MoNb4Ti3C8 in P-4m2, No. 115 by DFT (r2SCAN) -> crystal density 6.85 g cm⁻³, E_coh per atom 7.35 eV/atom, total DOS at the Fermi energy 0.353 per eV per atom